DFT-r2SCAN run on Sc5MgRh6 (space group #71) finished: unscreened plasma energy of free electrons = 4.41 eV, least unscreened plasma energy over polarisations = 4.24 eV, lowest plasmon = 10.91 eV, plasmonic quality −ε1/ε2 at 633 nm = 0.61, sunlight absorbed by an opaque piece = 40 %, daylight through a 10 nm film = 42 %
r2SCAN+rVV10 run on C4H13N3NiO6V2 (space group #2) finished: shear modulus = 10.2 GPa, Young's modulus = 25.9 GPa, Poisson ratio = 0.27, density = 2.20 g/cm³, hydrostatic bulk modulus = 17.8 GPa, universal anisotropy index = 1.6
DFT-r2SCAN run on Sr3Zn2Al4 (space group #187) finished: nearest neighbours (Al–Al) = 2.66 Å, nearest neighbours (Zn–Al) = 2.66 Å, nearest neighbours (Zn–Zn) = 2.66 Å, nearest neighbours (Sr–Al) = 3.36 Å, nearest neighbours (Sr–Zn) = 3.36 Å
DFT-r2SCAN run on LaNi3Zn2 (space group P6/mmm) finished: volume = 15 Å³/atom
DFT-r2SCAN run on Ba2UO3N (space group #71) finished: energy above hull = 0.0 meV/atom, cohesive energy = 6.11 eV/atom, density = 7.36 g/cm³, formation energy with spin-orbit coupling = -2.868 eV/atom
r2SCAN shifted to the HSE06 gap with spin–orbit coupling run on Ca2BiNbO6 (space group Cmc21) finished: refractive index at long wavelengths = 2.01, electronic permittivity = 4.03, refractive index at 589 nm = 2.06, birefringence at long wavelengths = 0.112, birefringence at 589 nm = 0.127, Abbe number = 27
DFT-r2SCAN run on Hf2Se3 (space group #11) finished: electrons per atom (filled shells, Hf 5d) = 2.9, electrons per atom (filled shells, Se 4p) = 4.5, band centre from the Fermi level (filled shells, Se 4p) = -4.37 eV
DFT-r2SCAN run on Y4AuGa12 (space group #229) finished: shear modulus = 50.8 GPa, Young's modulus = 127 GPa, Poisson ratio = 0.25, density = 7.19 g/cm³, hydrostatic bulk modulus = 83.8 GPa, universal anisotropy index = 0.06
r2SCAN+rVV10 run on Ho2Te5 (space group Cmcm) finished: elastic constant (C44) = 19.7 GPa, elastic constant (C55) = 47.3 GPa, elastic constant (C66) = 19.4 GPa
DFT-r2SCAN run on LiAg (space group #141) finished: unscreened plasma energy of free electrons = 6.80 eV, least unscreened plasma energy over polarisations = 6.60 eV, lowest plasmon = 8.16 eV, plasmonic quality −ε1/ε2 at 633 nm = 2.2, sunlight absorbed by an opaque piece = 16 %, daylight through a 10 nm film = 44 %
DFT-r2SCAN run on La2CuInSe5 (space group #36) finished: gap slope with pressure = 24.6 meV/GPa, calculated gap slope with log volume = -1.72 eV, calculated least direct gap slope with log volume = -1.72 eV, hydrostatic bulk modulus = 69.9 GPa
DFT-r2SCAN run on Hf6Ru7Ga16 (space group #225) finished: states at the Fermi level = 0.44 per eV per atom
DFT-r2SCAN run on Ti2NbMo3 (space group Imma) finished: states at the Fermi level = 1.47 per eV per atom
DFT-r2SCAN run on Ni2AuSn (space group #59) finished: absorption of a small sphere in water (400 to 700 nm) = 18 μm²/μm³, absorption of a small sphere in water (700 to 1350 nm) = 8.5 μm²/μm³
DFT-r2SCAN run on Y3Pd4Al7 (space group #12) finished: mean Bader basin volume (Y) = 15.5 Å³, mean Bader basin volume (Pd) = 30.4 Å³, mean Bader basin volume (Al) = 12.6 Å³
r2SCAN+U shifted to the HSE06 gap run on La4Co3CrO12 (space group #2) finished: refractive index at long wavelengths = 2.35, electronic permittivity = 5.54, refractive index at 589 nm = 2.48, birefringence at long wavelengths = 0.034, birefringence at 589 nm = 0.041, onset of direct absorption at 1 per μm = 2.82 eV
DFT-r2SCAN run on Zr2Ti3Cu2 (space group R3m) finished: mean Bader charge (Zr) = 1.00 e, mean Bader charge (Ti) = 0.31 e, mean Bader charge (Cu) = -1.47 e
DFT-r2SCAN run on ordered CaGa0.8Al0.2 (space group #123) finished: absorption of a small sphere in water (400 to 700 nm) = 23 μm²/μm³, absorption of a small sphere in water (700 to 1350 nm) = 6.0 μm²/μm³
DFT-r2SCAN run on Ti6AgSn (space group #187) finished: plasma frequency = 1.32 eV, rms Fermi velocity = 1.46 ×10⁵ m/s, resistivity times mean free path = 44.6 ×10⁻¹⁶ Ω m², lowest plasma frequency = 1.30 eV, highest plasma frequency = 1.33 eV, resistivity times mean free path along best axis = 44.1 ×10⁻¹⁶ Ω m²
DFT-r2SCAN run on Sr2PdGa5 (space group #63) finished: states at the Fermi level = 0.25 per eV per atom
DFT-r2SCAN run on Bi4V2O11 (space group P21/c) finished: field gradient Vzz (V) = 6.02 ×10²¹ V/m², field gradient's asymmetry (V) = 0.63, quadrupole coupling size (V) = 7.57 MHz, highest NQR line (V) = 1.55 MHz
DFT-r2SCAN run on Y8GaP3Se4 (space group #166) finished: mean Bader charge (Y) = 1.77 e, mean Bader charge (Ga) = -2.11 e, mean Bader charge (P) = -2.01 e, mean Bader charge (Se) = -1.50 e
DFT-r2SCAN run on CrSbSe2 (space group #166) finished: mean Bader basin volume (Cr) = 10.3 Å³, mean Bader basin volume (Sb) = 32.3 Å³, mean Bader basin volume (Se) = 26.6 Å³
r2SCAN with spin–orbit coupling run on RbK3Ag2As2 (space group Pm) finished: valence spin splitting = 0.00 meV, conduction spin splitting = 0.00 meV, conduction spin splitting coefficient α = 0.11 eV Å
DFT-r2SCAN run on K2InGaO4 (space group I-4) finished: formation energy = -1.9 eV/atom
DFT-r2SCAN run on Y2CrN4 (space group #11) (remark: elastically unstable) finished: elastic constant (C46) = -26.8 GPa
DFT-HSE06 run on Rb2NaFeO3 (space group Cmme) finished: sizes of the largest moments within atomic spheres (Fe) = 3.72 μB, sizes of the largest moments within atomic spheres (O) = 0.20 μB
DFT-r2SCAN run on Ti2Co2Sn (space group Cmmm) finished: mean Bader charge (Ti) = 1.32 e, mean Bader charge (Co) = -1.07 e, mean Bader charge (Sn) = -0.50 e
DFT-r2SCAN run on Ni2FeS4 (space group #227) finished: states at the Fermi level = 0.45 per eV per atom
r2SCAN+U+rVV10 shifted to the HSE06 gap run on NaMoCl6 (space group #84) finished: refractive index at 589 nm (across c) = 3.20, refractive index at 589 nm (along c) = 2.90
DFT-r2SCAN run on Y2NiIr2 (space group #71) finished: colour CIELAB (L*) = 77, colour CIELAB (a*) = 2, colour CIELAB (b*) = 0.00, colour CIELAB (C*) = 2
DFT-HSE06 run on BaYAuTe3 (space group #63) finished: calculated least direct gap = 1.49 eV, calculated band gap with spin-orbit coupling = 0.97 eV, calculated least direct gap with spin-orbit coupling = 1.28 eV